| Compound | Functional | Remark | Result |
|---|---|---|---|
| Pt3Ta on amorphous HfO2 | DFT-r2SCAN | a learned potential made the glass; this method failed a lab check: effective work function on HfO₂ | effective work function of the metal on the dielectric 4.53 eV |
| NiTl/amorphous HfO2 interface | DFT-r2SCAN | a learned potential made the glass; this method failed a lab check: effective work function on HfO₂ | effective work function of the metal on the dielectric 3.96 eV |
| TaSi3/amorphous ZrO2 interface | DFT-r2SCAN | a learned potential made the glass; this method failed a lab check: effective work function on HfO₂ | effective work function of the metal on the dielectric 4.00 eV |
| Ta/amorphous HfSiO4 interface | DFT-r2SCAN | a learned potential made the glass; this method failed a lab check: effective work function on HfO₂ | effective work function of the metal on the dielectric 4.10 eV |
| La/amorphous ZrO2 interface | DFT-r2SCAN | a learned potential made the glass; this method failed a lab check: effective work function on HfO₂ | effective work function of the metal on the dielectric 3.57 eV |
| NiPt/amorphous ZrO2 interface | DFT-r2SCAN | a learned potential made the glass; this method failed a lab check: effective work function on HfO₂ | effective work function of the metal on the dielectric 4.83 eV |
| PtTa/amorphous SiO2 interface | DFT-r2SCAN | a learned potential made the glass | effective work function of the metal on the dielectric 4.29 eV; metal work function after separation from the dielectric 4.38 eV; work of separation with slabs frozen at the interface geometry 1.32 J m-2 |
| Ir3Hf on amorphous ZrO2 | DFT-r2SCAN | a learned potential made the glass; this method failed a lab check: effective work function on HfO₂ | effective work function of the metal on the dielectric 4.44 eV |
| Ca/amorphous HfSiO4 interface | DFT-r2SCAN | a learned potential made the glass; this method failed a lab check: effective work function on HfO₂ | effective work function of the metal on the dielectric 3.63 eV |
| LaRu/amorphous HfO2 interface | DFT-r2SCAN | a learned potential made the glass; this method failed a lab check: effective work function on HfO₂ | effective work function of the metal on the dielectric 3.28 eV |
| Ir3Au/amorphous HfSiO4 interface | DFT-r2SCAN | a learned potential made the glass; this method failed a lab check: effective work function on HfO₂ | effective work function of the metal on the dielectric 4.98 eV |
| Bi3Ti/amorphous HfO2 interface | DFT-r2SCAN | a learned potential made the glass; this method failed a lab check: effective work function on HfO₂ | effective work function of the metal on the dielectric 4.04 eV |
| PtSb on amorphous HfO2 | DFT-r2SCAN | a learned potential made the glass; this method failed a lab check: effective work function on HfO₂ | effective work function of the metal on the dielectric 4.76 eV |
| Au3Pt/amorphous HfO2 interface | DFT-r2SCAN | a learned potential made the glass; this method failed a lab check: effective work function on HfO₂ | effective work function of the metal on the dielectric 4.98 eV |
| Fe/amorphous HfO2 interface | DFT-r2SCAN | a learned potential made the glass; this method failed a lab check: effective work function on HfO₂ | effective work function of the metal on the dielectric 4.15 eV |
| TaSi/amorphous Al2O3 interface | DFT-r2SCAN | a learned potential made the glass; this method failed a lab check: effective work function on HfO₂ | effective work function of the metal on the dielectric 4.09 eV |
| LaOs/amorphous SiO2 interface | DFT-r2SCAN | a learned potential made the glass | effective work function of the metal on the dielectric 3.13 eV; metal work function after separation from the dielectric 2.55 eV; work of separation with slabs frozen at the interface geometry 1.96 J m-2 |
| BiRu/amorphous Al2O3 interface | DFT-r2SCAN | a learned potential made the glass; this method failed a lab check: effective work function on HfO₂ | effective work function of the metal on the dielectric 4.24 eV |
| AlRh/amorphous HfO2 interface | DFT-r2SCAN | a learned potential made the glass; this method failed a lab check: effective work function on HfO₂ | effective work function of the metal on the dielectric 3.99 eV |
| Pb3Al/amorphous Al2O3 interface | DFT-r2SCAN | a learned potential made the glass; this method failed a lab check: effective work function on HfO₂ | effective work function of the metal on the dielectric 3.97 eV |
| Au3Sr/amorphous ZrO2 interface | DFT-r2SCAN | a learned potential made the glass; this method failed a lab check: effective work function on HfO₂ | effective work function of the metal on the dielectric 3.76 eV |
| PtY/amorphous ZrO2 interface | DFT-r2SCAN | a learned potential made the glass; this method failed a lab check: effective work function on HfO₂ | effective work function of the metal on the dielectric 3.67 eV |
| Ta3Ir on amorphous Al2O3 | DFT-r2SCAN | a learned potential made the glass; this method failed a lab check: effective work function on HfO₂ | effective work function of the metal on the dielectric 3.86 eV |
| AlCa/amorphous ZrO2 interface | DFT-r2SCAN | a learned potential made the glass; this method failed a lab check: effective work function on HfO₂ | effective work function of the metal on the dielectric 3.56 eV |